According to DFT (r2SCAN), Ti₂PbSrO₆ [P4/mmm, #123] ((001) biaxial strain, ε = +1.5%) (remark: doubtful: the result may have an error that comes from the set-up or the analysis) has a mean electron effective mass of 0.69 electron masses.

At the DFT-PBEsol level, Al₂GaIn₂P₅ [Cm, #8] (ε_biax = +2.25% in the (100) plane, all other strains zero) shows a mean electron effective mass of 0.11 electron masses.

According to PBE+D3, In2SeS [P-6m2] (+0.8% biaxial strain in the (0001) plane) (remark: doubtful: the gap is so narrow that the bands may be inverted) has a mean electron effective mass of 0.07 electron masses.

According to DFT-PBEsol, Cd₂Mg₂SSeTe₂ [Pmm2, #25] ((001) biaxial strain, ε = +0.5%) has a mean electron effective mass of 0.14 electron masses.

At the DFT (LDA) level, ZnMgSe₂ [P3m1, #156] shows a mean electron effective mass of 0.12 electron masses.

According to DFT-PBEsol, GaAgSeTe [Cc, #9] ((001) biaxial strain, ε = +1.2%) (remark: doubtful: the gap is so narrow that the bands may be inverted) has a mean electron effective mass of 0.04 electron masses.

At the SCAN level, InY₅N₆ [C2/m, #12] shows a mean electron effective mass of 0.32 electron masses.

At the DFT-PBEsol level, λ-Ta2O5 [Pbam] (at 10 GPa) shows a mean electron effective mass of 0.55 electron masses.